chalcopyrite ZnSiAs2 (I-42d): theory against experiment

Melting point: calculated: r²SCAN 1355 K; PBEsol 1049 K | lab: 1311 K (chalcopyrite)
Electronic dielectric constant: calculated: PBE0 10; r2SCAN, on the structure from r2SCANh 10.96; PBE 13.2; HSE06, on the structure from r2SCANh 10.21; LDA 12.9; r2SCAN0 9.41; PBEsol 13; PBE+D3 12.7; HSE06 10.3; r2SCAN, on the r2SCAN+D4 structure 10.9; r²SCAN 10.98; revPBE 13.1; r2SCAN with independent particles and G0W0's gap, on the r2SCAN structure 10.1; revPBE+D3 12.2 | lab: 10.308 (in the basal plane); 10.475 (along c)
Formation energy: calculated: PET-OMat-S (machine-learned potential) -0.189 eV/atom; HSE06+D3 -0.239 eV/atom; r2SCAN0 -0.332 eV/atom; r²SCAN -0.279 eV/atom; HSE06 -0.272 eV/atom; r2SCANh -0.3 eV/atom; PBEsol -0.168 eV/atom; PBE -0.2 eV/atom; PBE0 -0.277 eV/atom; BLYP -0.204 eV/atom; LDA -0.177 eV/atom; PET-OMat-S+D3(BJ) (machine-learned potential) -0.142 eV/atom; BEEF-vdW -0.182 eV/atom; RPBE -0.172 eV/atom | lab: -92.9 kJ/mol, or -0.241 eV/atom (formation enthalpy)
Hole mobility at 300 K: calculated: PBEsol on HSE06 bands + spin-orbit coupling 662.3 cm²/(V s) | lab: 50 cm²/(V s) (chalcopyrite, 298 K)